Simulation summary

crystal	space group	theory	result
monoclinic Ga₂Sr₃As₄	C2/c, #15	DFT (LDA)	shallow-donor binding energy in the hydrogenic effective-mass approximation 12.0 meV; hydrogenic donor radius 30.4 Å; static dielectric constant for point-charge screening 19.6
Ag2CdGeTeSe3	P1	hybrid DFT (HSE06)	computed band-gap energy 1.19 eV